Calculations on a C atom (in C13H17HfO; bonded to 3 H and O) of reacted Hf(MeCp)2Me(OMe) (split into C13H17ClHfO (with Cl from the slab, with no bond to the surface) and CH3 (on Si)) on Cl-covered Si(100)-p(2×1) with all dimers doubly occupied (one Cl per dimer Si) (surface coverage 0.42 nm⁻²) with PBEsol ΔSCF on r²SCAN+rVV10 geometries (remark: its lab check passed, but had no case like this; other products may be lower) yield a C 1s binding energy (referenced to the vacuum level of the adsorbate-free surface, calibrated to one measured line) of 291.22 eV.
With r²SCAN ΔSCF on r²SCAN+rVV10 geometries, we obtain for a C atom (bonded to 3 H and C; one of 3 alike) of intact adsorbed AlEt3 on adsorbate-free cubic-phase TaN(100) with structural distortion (surface coverage 0.65 nm⁻²) (remark: its lab check passed, but had no case like this; the thin slab distorts; the surface is metastable, as it has a lower form; the slab is probably too thin, so it may be 0.4 eV off) a C 1s BE (vs. EF, one-point calibration to experiment) of 285.64 eV.
Calculations on a C atom (bonded to H and 2 O, and to O of the surface) of intact adsorbed HCOOH on hydroxylated wurtzite ZnO(0001) surface with 5.6 OH per nm² in bridge sites (surface coverage 0.92 nm⁻²) with PBEsol ΔSCF on r²SCAN+rVV10 geometries (remark: the slab has an unscreened polarization field; the slab's own field lowers the top's lines by roughly 0.2 eV against the substrate's; at best metastable, as a reacted form is lower; a bond of the surface opens) yield a C 1s binding energy (referenced to the vacuum level of the adsorbate-free surface, calibrated to one measured line) of 292.24 eV.
Calculations on a C atom (in C4H10Ga; bonded to 3 H and C; one of 2 alike) of reacted GaEt3 (split into C4H10Ga (on Ge) and C2H5 (on Si)) on bare Si0.5Ge0.5(100) in the p(2×2) buckled-dimer reconstruction (surface coverage 0.82 nm⁻²) with PBEsol ΔSCF on r²SCAN+rVV10 geometries (remark: its lab check passed, but had no case like this; one random arrangement of the alloy; other products may be lower) yield a C 1s binding energy (referenced to the vacuum level of the adsorbate-free surface, calibrated to one measured line) of 289.42 eV.
Calculations on a C atom (in C12H14O3Y; bonded to 3 C and Y; C-C 1.41 to 1.50 Å, C-Y 2.69 Å) of the adsorbed product of the step O-Y(MeCp)2* + O3 → O-Y(MeCp)(MeCpO3)* (earlier: Y(MeCp)3 binds at O-H and loses MeCp as MeCpH) on α-cristobalite SiO2(101) with 4.9 single silanols per nm² (coverage 0.61 per nm²) with HSE06 ΔSCF on r²SCAN+rVV10 geometries (remark: its lab check passed, but had no case like this; the product may have lower forms) yield a C 1s binding energy (referenced to the vacuum level of the adsorbate-free surface, calibrated to one measured line) of 289.64 eV.
Calculations on a C atom (bonded to 3 H and Si; one of 3 alike) of intact adsorbed SiMe3Cl on (-111) face of monoclinic-phase HfO2 hydroxylated to 2.3 terminal and 2.3 bridging OH nm⁻² with 2.3 coadsorbed H2O nm⁻² (surface coverage 0.76 nm⁻²) with r²SCAN ΔSCF on r²SCAN+rVV10 geometries (remark: its lab check passed, but had no case like this) yield a C 1s binding energy (referenced to the vacuum level of the adsorbate-free surface, calibrated to one measured line) of 289.73 eV.
With r²SCAN ΔSCF on r²SCAN+rVV10 geometries, we obtain for a C atom (in C3NiO3; bonded to O and Ni) of the adsorbed product of the step Ni(CO)4 → Ni(CO)3* + CO* on bare Ir(111) (coverage 0.98 per nm²) (remark: its lab check passed, but had no case like this; the product may have lower forms) a C 1s BE (vs. EF, one-point calibration to experiment) of 285.83 eV.
Calculations on a C atom (in C2H5S; bonded to 2 H, C and S) of reacted EtSH (split into C2H5S (on Al) and H (on O)) on clean α-Al2O3(1-102) surface (surface coverage 0.82 nm⁻²) with HSE06 ΔSCF on r²SCAN+rVV10 geometries (remark: its lab check passed, but had no case like this; other products may be lower) yield a C 1s binding energy (referenced to the vacuum level of the adsorbate-free surface, calibrated to one measured line) of 290.28 eV.
Calculations on a C atom (in C2H5; bonded to 2 H and C, and to Al of the surface) of reacted GaEt3 (split into C4H10Ga (on Al and N) and C2H5 (on Al)) on pristine AlN(10-10) (surface coverage 1.08 nm⁻²) with r²SCAN ΔSCF on r²SCAN+rVV10 geometries (remark: its lab check passed, but had no case like this; other products may be lower) yield a C 1s binding energy (referenced to the vacuum level of the adsorbate-free surface, calibrated to one measured line) of 287.71 eV.
With HSE06 ΔSCF on r²SCAN+rVV10 geometries, we obtain for a C atom (in a molecule with no bond to the surface; bonded to 3 H and C) of intact adsorbed acetic acid on a-Si3N4 with 4.3 NH2 sites and 4.3 NH sites per nm² of surface (surface coverage 0.86 nm⁻²) (remark: its lab check passed, but had no case like this; one small patch, and a learned potential made the glass; the surface is metastable, as it has a lower form) a C 1s binding energy (referenced to the vacuum level of the adsorbate-free surface, calibrated to one measured line) of 289.49 eV.
Calculations on a C atom (in C11H24HfN3; bonded to H, 2 C and Hf; one of 5 alike) of reacted HfCp(NMe2)3 (turned into C11H24HfN3 (with H from the slab, on O)) on Ge(100)-(2×1), with one OH and one H on each dimer, and every OH on the same side of the row (coverage 0.78 per nm²) with PBEsol ΔSCF on r²SCAN+rVV10 geometries (remark: its lab check passed, but had no case like this; other products may be lower) yield a C 1s binding energy (referenced to the vacuum level of the adsorbate-free surface, calibrated to one measured line) of 289.25 eV.
With r²SCAN ΔSCF on r²SCAN+rVV10 geometries, we obtain for a C atom (in C5HF6O2; bonded to O and 2 C; one of 2 alike) of reacted hexafluoroacetylacetone (enol) (split into C5HF6O2 (on Sn) and H (on O)) on bare rutile-phase SnO2 (110) substrate (surface coverage 0.78 nm⁻²) (remark: its lab check passed, but had no case like this; other products may be lower; less sure, as electrons probably drifted into a level that the hole pulls down) a C 1s binding energy (referenced to the vacuum level of the adsorbate-free surface, calibrated to one measured line) of 293.38 eV.
Calculations on a C atom (bonded to H, 2 C and Ru; one of 5 alike) of intact adsorbed RuCp2 on clean Ru(0001) (surface coverage 0.99 nm⁻²) with PBEsol ΔSCF on r²SCAN+rVV10 geometries (remark: its lab check passed, but had no case like this; partly dissociated, with a bond stretched by over 18%; a charge-transfer final state, so the main line may lie higher) yield a C 1s BE (vs. EF, one-point calibration to experiment) of 284.87 eV.
With HSE06 ΔSCF on r²SCAN+rVV10 geometries, we obtain for a C atom (in C2H6AlO; bonded to 3 H and C) of the adsorbed product of the step O-AlEt2* + H2O → O-AlEt(OH)* + C2H6 (earlier: AlEt3 monomer binds at O-H and loses Et as C2H6) on non-crystalline InGaZnO4 carrying 6.9 OH per nm² of surface (surface coverage 0.86 nm⁻²) (remark: its lab check passed, but had no case like this; one small patch, and a learned potential made the glass; the surface is metastable, as it has a lower form; the product may have lower forms) a C 1s binding energy (referenced to the vacuum level of the adsorbate-free surface, calibrated to one measured line) of 289.18 eV.
With PBEsol ΔSCF on r²SCAN+rVV10 geometries, we obtain for a C atom (bonded to 3 H and C) of intact adsorbed EtOH on 4H-SiC (11-20), clean (surface coverage 0.93 nm⁻²) (remark: at best metastable, as a reacted form is lower) a C 1s binding energy (referenced to the vacuum level of the adsorbate-free surface, calibrated to one measured line) of 290.88 eV and a XPS chemical shift of C 1s from the substrate component of 2.78 eV.
Calculations on a C atom (bonded to 2 H and 2 C; one of 2 alike) of intact adsorbed tricarbonyl(1,3-cyclohexadiene)ruthenium on Mo(110), with half a layer of O in threefold hollows (2×1) (coverage 0.89 per nm²) with r²SCAN ΔSCF on r²SCAN+rVV10 geometries (remark: its lab check passed, but had no case like this; a bond of the surface opens; the hole is probably overscreened in this small cell; a charge-transfer final state, so the main line may lie higher) yield a C 1s BE (vs. EF, one-point calibration to experiment) of 285.12 eV.
With PBEsol ΔSCF on r²SCAN+rVV10 geometries, we obtain for a C atom (bonded to 2 H, C and S) of intact adsorbed EtSH on pristine In0.5Ga0.5As(110) (surface coverage 0.69 nm⁻²) (remark: its lab check passed, but had no case like this; the alloy is an ordered stand-in) a C 1s binding energy (referenced to the vacuum level of the adsorbate-free surface, calibrated to one measured line) of 290.47 eV.
Calculations on a C atom (bonded to O and 2 C) of intact adsorbed acetylacetone (enol) on bare β-Ga2O3 (010) surface (surface coverage 0.73 nm⁻²) with PBEsol ΔSCF on r²SCAN+rVV10 geometries (remark: its lab check passed, but had no case like this; the surface is metastable, as it has a lower form; at best metastable, as a reacted form is lower; a bond of the surface opens; less sure, as electrons probably drifted into a level that the hole pulls down) yield a C 1s binding energy (referenced to the vacuum level of the adsorbate-free surface, calibrated to one measured line) of 292.71 eV.